Calculated properties

crystal; symmetry; case; functional; remark; result
gaseous SiH3(NCO)⁻; -; doublet, anion of: (isocyanato)silane; ωB97X-D3(BJ); the ion is at best metastable; "distance between the central Si atom and a coordinating H atom 1.504 Å; Si–N separation 1.685 Å; smallest H–Si–H bond angle 104 degrees; maximum bond angle θ(H-Si-H) 105 degrees; narrowest H–Si–N angle 112 degrees; largest ∠H–Si–N 117 degrees"
normal O site near the interface of an amorphous Al₂O₃ film on amorphous InGaZn₄O₇; -; 0.1 Å into the amorphous Al2O3 from interface 1, total charge +1, reaction: O-H → H on another O, sought towards the channel's middle; HSE06 + transition-state theory with a kT/h prefactor; "one path at one site in one model; not checked against measurements"; "decadic logarithm of the forward rate constant in 1/s, corrected for zero-point energy, at 125 °C 10.9; decadic logarithm of the forward rate constant in 1/s, corrected for zero-point energy, at 400 °C 12.0; log10(k_reverse [s⁻¹]) at 125 °C, incl. ZPE 9.9; log10(k_reverse [s⁻¹]) at 400 °C, incl. ZPE 11.4"
dissociation of adsorbed MoH(CO) into adsorbed Mo(CO) and H on Mo(110); -; -; rev-vdW-DF2; -; "length of the breaking Mo-H bond in the transition state 3.00 Å; magnitude of the imaginary vibrational wavenumber at the saddle point, slab kept rigid 693 cm-1; net atomic Bader charges summed over the adsorbate in the transition state -1.11 e; ΔE_ZPE‡ for the forward reaction -0.05 eV"
quartz (silica); P3₂21; Oᵢ–Oᵢ, charge +1, spin 1/2, about C2 symmetry, nucleus: Si with 4 O at 1.60 to 1.62 Å, 3.59 Å from the atom with the most spin, mean of 2 alike; HSE; the isotropic part lacks core polarization; "Si-29 contact hyperfine constant 0.28 MHz; axial component b of the ²⁹Si hyperfine tensor (A∥ = a + 2b) -0.30 MHz"
a-InGaZnO₄ at a low density of 5.24 g/cm³; -; "O atom (bonded to 2 Ga and 1 Zn; 2.51 Å from the defect) at interstitial H (charge -1; as a hydroxyl; nearest metals Ga at 2.5 Å, Ga at 2.7 Å, In at 2.7 Å, Ga at 3.3 Å and Zn at 3.3 Å)"; r²SCAN; "not checked against measurements; a learned potential made the glass; metals trap two of the electrons, and in HSE06 such forms are almost never as stable as charge +1; includes a lasting rearrangement of the glass; without the cell's charged background, about 0.2 eV higher per unit of positive charge; with the core hole its sign may differ"; "initial-state O 1s core-level binding energy shift relative to the O average in the defect-free film -0.27 eV; initial-state O 1s core-level shift (CLS) from the same atom's binding energy in the pristine structure -0.52 eV"
gas-phase dissociative ionization e⁻ + SnH2Me → SnH2 + CH3⁺ + 2 e⁻; -; -; PBE0-D3(BJ)//ωB97X-D3(BJ); not checked against measurements; thermodynamic threshold (T = 0 K) 11.75 eV
wurtzite GaN with Ca on 12.5% of the cation sites and Hf on 12.5% of the cation sites; -; stress-free, one quasi-random Ga36Ca6Hf6N48 cell; r2SCAN+rVV10; not checked against measurements; c-axis longitudinal acoustic velocity with piezoelectric stiffening 6.54 km/s
Si in place of Al at the 180° domain wall on (21-30) in wurtzite AlN; -; an IDB* with a kink every 2½ cells, whose step moves those kinks, charge +1, one defect per 123 Å² of wall; PBEsol on r2SCAN+rVV10 geometries; not checked against measurements; DW migration barrier, defect-free, same wall area 1.397 eV
GaAs (F-43m) with 6.25% of the As atoms replaced by Se (1.4×10²¹ cm⁻³); -; periodic dopants in charge state q = 0, undoped lattice parameters from r2SCAN, w/o SOC; LAK on r2SCAN geometries; "the same calculation in HSE06 missed its lab check; the sampled k-points may miss some valleys"; "optical band gap widening (undoped host, same electron concentration, jellium background) 0.743 eV; electron effective mass from the plasma frequency (undoped host in jellium, same n) 0.248 m₀; bare plasma frequency ωp of the dopant-free host with equally many electrons in jellium 2.76 eV"
rhodium aluminide; Pm-3m; randomly located nitrogen interstitial defects (N_i), 2.8 defects per 100 lattice sites; GGA-PBEsol; -; "density ρ 8.08 g cm⁻³; (V − V_perfect)/V_perfect at equal number of lattice sites (uncertainty ≥ 0.5 pp) 2.4 %"
the product complex of the gas-phase reaction Al(CH3)3 + SiF(OSiH3)3 → Al(CH3)2F + Si(CH3)(OSiH3)3; -; "singlet; second reactant: a molecular model of a fluoride; surface modeled: silica"; PBE0-D3(BJ)//ωB97X-D3(BJ); not checked against measurements; H − H(separated reactants) at 298 K -142.5 kJ mol⁻¹
Zn and Si co-doped wurtzite GaN (8.33% and 8.33% of cation sites, respectively); -; (0001)-oriented film at 0% biaxial strain, single Ga₄₀Zn₄Si₄N₄₈ special quasirandom structure; r2SCAN+rVV10; this method missed its lab check; "ε∞ (E ⊥ c) 5.35; electronic dielectric constant along [0001] 5.54"
dissociation of adsorbed NH₂NH into adsorbed NHNH and H on W(110); -; -; r2SCAN+rVV10//rev-vdW-DF2; the same calculation in rev-vdW-DF2 missed its lab check; barrier height from the adsorbed reactant to the transition state 1.08 eV
substitutional Cu at the Sc site 4.9 Å below the Al/Sc-terminated Al₃Sc(111) surface; -; -; rev-vdW-DF2; -; "height of Cu relative to the top atomic plane of the clean surface -4.57 Å; Δr(Cu) relative to the lattice site 0.54 Å; d_min(Cu–Al) 2.54 Å; atoms-in-molecules (AIM) charge of copper -0.93 e; maximum atomic displacement d_max in the host 0.12 Å"
Ge; -; Er at a substitutional site, with the pure elements as reservoirs; rev-vdW-DF2 with HSE06 band edges; "an unsure finite-size correction; the guest's 4f shell is frozen; not checked against measurements"; "defect formation energy E^f for a mid-gap Fermi level 0.85 eV; preferred defect charge q with the electron chemical potential at mid-gap -1 e"
wurtzite AlN with Ca on 4.17% of the cation sites and O on 4.17% of the anion sites; -; stress-free, one Al₄₆Ca₂N₄₆O₂ SQS, homogeneous ferroelectric reversal along the path through the layered-hexagonal nonpolar reference; r2SCAN+rVV10; "this method missed its lab check; real films switch at far lower fields"; "intrinsic coercive field from max. dE/dP along the path, forward switching 28.9 MV/cm; intrinsic Ec from the steepest slope of the path (backward) 29.1 MV/cm"
Pca2₁ HfO₂ with 6.25% Al on cation sites, compensated by vacancies on 1.56% of O sites; -; (111) layer strained biaxially by -1%, random alloy modelled by a single Hf₃₀Al₂O₆₃ SQS, no domain walls, long axis as 1 and polarization direction as 3, fluorite taken as the nonpolar reference; r²SCAN; not checked against measurements; "elastic stiffness coefficient c11 (Voigt notation) 346 GPa; elastic stiffness coefficient c22 (Voigt notation) 411 GPa; elastic stiffness coefficient c33 (Voigt notation) 414 GPa; elastic stiffness coefficient c23 (Voigt notation) 137 GPa; elastic stiffness coefficient c13 (Voigt notation) 105 GPa; elastic stiffness coefficient c12 (Voigt notation) 138 GPa"
reaction of adsorbed HF with adsorbed O to form adsorbed OH and adsorbed F on rhodium (111); -; -; optB88-vdW//rev-vdW-DF2; not checked against measurements; reaction energy relative to isolated adsorbed species, without coadsorbate interactions 0.05 eV
bare (111) surface of Cu₂O; -; ordered monolayer of the thiol C12H10S (R-SH → RS* + H*, R = biphenyl-4-yl, H* on a surface anion), surface density 3.23 molecules per nm², 1 in each cell; r2SCAN+rVV10 on rev-vdW-DF2 geometries; "not checked against measurements; a non-stoichiometric surface may be more stable; includes a rearrangement of the surface"; reaction energy per molecule relative to the uncoated surface and gas-phase molecules (negative = favorable) -2.78 eV
cerium dioxide; Fm-3m; cubic fluorite, shear plane (001), shear direction [110], all other σij = 0; r²SCAN; past the first instability in r2SCAN; "relative change in shear-plane spacing at 24.5% shear strain 2.0 %; relative change in shear-plane spacing at 28% shear strain 2.7 %; relative change in shear-plane spacing at 29.8% shear strain 3.0 %; relative change in shear-plane spacing at 31.5% shear strain 3.4 %; relative change in shear-plane spacing at 35% shear strain 4.2 %"
aqueous-phase reaction of F⁻ with Si(SiH₃)F₂-SiH₃ (Si cluster model) that breaks the Si-Si bond; -; 3 additional explicit water molecules, 1 M etchant, associative mechanism; ωB97M-V/SMD//B3LYP-D4; this method missed its lab check; "G(reactant complex) − G(separated reactants) at 25 °C 28.2 kJ mol⁻¹; Gibbs free energy of the first intermediate (adduct) relative to the separated reactants at 25 °C -9.9 kJ mol⁻¹; ΔG of the second intermediate vs. separated reactants (bond broken, new group bound to the center, 25 °C) 41.9 kJ mol⁻¹; ΔG‡ of TS3 for Si–O formation with H transfer at 25 °C, measured from the separated reactants 46.7 kJ mol⁻¹; relative free energy of the product complex (PC) at 25 °C, with the sum of the isolated reactants set to zero -130.2 kJ mol⁻¹"
Ga-Zn-O in the amorphous phase (Ga:Zn at. ratio 5:1); -; "Ga atom (neighbours O at 1.85, 1.87, 1.87 and 1.91 Å; H at 2.02 Å; nearest metal Ga at 3.07 Å; 2.02 Å from the defect) at interstitial H (charge 0; as H on metal; nearest metals Ga at 2.0 Å, Ga at 2.4 Å, Ga at 2.9 Å, Ga at 3.0 Å and Ga at 3.0 Å)"; LAK on r2SCAN geometries; "a learned potential made the glass; this form is never the stable one in HSE06"; "l = 0 component of the spin population in the atom's PAW augmentation sphere -0.003 electrons; on-site p spin magnetisation within the PAW radius 0.004 electrons; d component of the site-projected spin magnetisation (PAW sphere) 0.016 electrons"
In-Ga-O in the amorphous phase (In:Ga at. ratio 1:2); -; "Ga atom (bonded to 5 O; to 6 O without the defect; 2.16 Å from the defect) at an O vacancy holding one H (charge -1; as H on metal; the missing O was bonded to 4 Ga; nearest metals Ga at 1.7 Å, Ga at 2.0 Å, Ga at 2.2 Å, Ga at 2.2 Å and Ga at 3.3 Å)"; LAK on r2SCAN geometries; "such values missed their lab check; a learned potential made the glass; it may ionize in a larger cell; metals trap two of the electrons, and in HSE06 such forms are almost never as stable as charge +1"; ⁷¹Ga QCC (C_Q) -18.7 MHz
the reaction CH3NC(CH2)NCH3* → CH3NCNCH3* + CH2* on Si-terminated CoSi2(111) precovered with 16.1 Si per nm²; -; 1.12 nm² cell; r2SCAN+rVV10//rev-vdW-DF2; "the same calculation in rev-vdW-DF2 missed its lab check on clean surfaces' barriers; the barrier may be too high, as the path starts above the reactants' lowest state; the surface itself rearranges"; "barrier height from the adsorbed reactant to the transition state 2.15 eV; reverse Ea relative to isolated adsorbed products 0.98 eV"
Rh₃YC; Pm-3m; r2SCAN lattice parameters and atomic positions; r2SCAN + spin-orbit coupling; -; product of bulk resistivity and electron mean free path, ρ₀λ, for constant mean free path 74.0 ×10⁻¹⁶ Ω m²
bare Ru(0001); -; "reaction Hf(NMe2)4 → C8H23HfN4* + H* (by C-H scission; Hf(NMe2)4 = tetrakis(dimethylamido)hafnium) at a full inhibitor layer of acetylacetone (enol) (bound by Hacac → C5H7O2* + ½ H2; 2.5 per nm²), less one molecule per cell,, 1.57 nm² cell"; r2SCAN+rVV10; not checked against measurements; "apparent barrier (transition state vs. separated reactants) -0.47 eV; ETS − EIS, with the adsorbed state as initial state (IS) 0.58 eV; ETS(inhibited) − ETS(uninhibited), each at its best site 3.10 eV; reaction energy from the separated reactants to the adsorbed products -1.13 eV"
ion-pair production in the gas phase (e + VF₅ → VF₄⁺ + F⁻ + e); -; -; PBE0-D3(BJ)//ωB97X-D3(BJ); not checked against measurements; thermodynamic threshold (T = 0 K) 9.86 eV
CHCHC on the Si-terminated C49-TiSi₂(021) surface (a < c < b); -; -; RPBE//rev-vdW-DF2; the same calculation in rev-vdW-DF2 missed its lab check; formation energy with CH₄(g) and H₂(g) as reference states 4.10 eV
O vacancy holding two H in amorphous In-Zn oxide (In:Zn = 1:2); -; -; HISS; "a learned potential made the glass; not checked against measurements"; "site-to-site standard deviation of the H incorporation energy into the vacancy from H₂ gas, per H, q = 0 (empty) and q = 0 (filled), EF at the CBM 0.10 eV; site-to-site standard deviation of the H incorporation energy into the vacancy from H₂ gas, per H, q = +2 (empty) and q = 0 (filled), EF at the CBM 0.62 eV"
dissociation of adsorbed Al(Me-amd)I2 into adsorbed AlI₂ and adsorbed Me-amd on the Al/Ni-terminated (110) surface of NiAl; -; Me-amd: N,N'-dimethylacetamidinate; RPBE//rev-vdW-DF2; -; apparent activation barrier, referenced to the gas-phase reactant 0.66 eV
Cl atom transfer from adsorbed Al(C₂H₅)Cl₂ to the Al-terminated θ-CuAl₂(001) surface, leaving Al(C₂H₅)Cl*; -; -; rev-vdW-DF2; this method puts whole depositions too far uphill; reaction energy relative to isolated adsorbed species, without coadsorbate interactions 0.10 eV
gas-phase ion-pair formation e⁻ + Nb(NtBu)H2 → Nb(NtBu)H⁺ + H⁻ + e⁻; -; -; CCSD(T)//ωB97X-D3(BJ); "not checked against measurements; some of this molecule's thresholds have a large triples correction"; thermodynamic threshold (T = 0 K) 8.83 eV